DFT results

| compound | space group | method | result |
|---|---|---|---|
| BaV6O11 | Cmcm | hybrid DFT (HSE06) | highest V on-site moment magnitude within atom-centered spheres 1.50 Bohr magnetons |
| triclinic CoClF2 | P-1 | hybrid DFT (HSE06) | highest Co on-site moment magnitude within atom-centered spheres 2.65 Bohr magnetons |
| monoclinic PdCu3O6 | P2/m | hybrid DFT (HSE06) | highest Cu on-site moment magnitude within atom-centered spheres 1.11 Bohr magnetons; highest O on-site moment magnitude within atom-centered spheres 0.25 Bohr magnetons |
| Ce2ONS | P3m1 | hybrid DFT (HSE06) | highest Ce on-site moment magnitude within atom-centered spheres 0.87 Bohr magnetons |
| A-site-ordered perovskite Fe4Cu3CaO12 | Im-3 | hybrid DFT (HSE06) | highest Fe on-site moment magnitude within atom-centered spheres 3.93 Bohr magnetons; highest O on-site moment magnitude within atom-centered spheres 0.12 Bohr magnetons |
| orthorhombic FeMnFrF6 | Imma | hybrid DFT (HSE06) | highest Mn on-site moment magnitude within atom-centered spheres 4.20 Bohr magnetons; highest Fe on-site moment magnitude within atom-centered spheres 4.10 Bohr magnetons; highest F on-site moment magnitude within atom-centered spheres 0.13 Bohr magnetons |
| monoclinic Co2Ca3O7 | Cc | hybrid DFT (HSE06) | highest Co on-site moment magnitude within atom-centered spheres 2.34 Bohr magnetons; highest O on-site moment magnitude within atom-centered spheres 0.14 Bohr magnetons |
| tetragonal NiFr2F5 | P4/mmm | hybrid DFT (HSE06) | highest Ni on-site moment magnitude within atom-centered spheres 0.86 Bohr magnetons |
| weberite-type Ag2MgCrF7 | Imma | hybrid DFT (HSE06) | highest Cr on-site moment magnitude within atom-centered spheres 2.43 Bohr magnetons |
| cubic FeFr3F6 | Fm-3m | hybrid DFT (HSE06) | highest Fe on-site moment magnitude within atom-centered spheres 4.13 Bohr magnetons |
| monoclinic Co7Ba6F26 | Cm | hybrid DFT (HSE06) | highest Co on-site moment magnitude within atom-centered spheres 2.64 Bohr magnetons |
| trigonal Mn2AgCs3Cl9 | P-3m1 | hybrid DFT (HSE06) | highest Mn on-site moment magnitude within atom-centered spheres 4.32 Bohr magnetons; highest Ag on-site moment magnitude within atom-centered spheres 0.17 Bohr magnetons |
| α-MoFeO4 | - | hybrid DFT (HSE06) | highest Fe on-site moment magnitude within atom-centered spheres 3.46 Bohr magnetons |
| monoclinic Mn4Ca3SrO12 | Pm | hybrid DFT (HSE06) | highest Mn on-site moment magnitude within atom-centered spheres 2.56 Bohr magnetons |
| orthorhombic VSrCsF6 | Imma | hybrid DFT (HSE06) | highest V on-site moment magnitude within atom-centered spheres 1.53 Bohr magnetons |
| tetragonal NiCd2F6 | P4_2/mnm | hybrid DFT (HSE06) | highest Ni on-site moment magnitude within atom-centered spheres 1.77 Bohr magnetons |
| monoclinic FeNaRbBr4 | P2_1 | hybrid DFT (HSE06) | highest Fe on-site moment magnitude within atom-centered spheres 3.53 Bohr magnetons |
| monoclinic IrNaF5 | C2/c | hybrid DFT (HSE06) | highest Ir on-site moment magnitude within atom-centered spheres 0.52 Bohr magnetons |
| monoclinic C8H16Br2CuN8O2 | P2_1/c | hybrid DFT (HSE06) | highest Cu on-site moment magnitude within atom-centered spheres 0.65 Bohr magnetons |
| orthorhombic MnBaRbO4 | Pnma | hybrid DFT (HSE06) | highest Mn on-site moment magnitude within atom-centered spheres 1.55 Bohr magnetons |
| PbPdIO6 | C2 | hybrid DFT (HSE06) | highest Pd on-site moment magnitude within atom-centered spheres 0.57 Bohr magnetons; highest O on-site moment magnitude within atom-centered spheres 0.12 Bohr magnetons |
| trigonal MnLiNaCl6 | P312 | hybrid DFT (HSE06) | highest Mn on-site moment magnitude within atom-centered spheres 3.19 Bohr magnetons |
| MoC3OS2Cl7 | Pc | hybrid DFT (HSE06) | highest Mo on-site moment magnitude within atom-centered spheres 0.38 Bohr magnetons |
| orthorhombic VSrO3 | Cmcm | hybrid DFT (HSE06) | highest V on-site moment magnitude within atom-centered spheres 0.73 Bohr magnetons |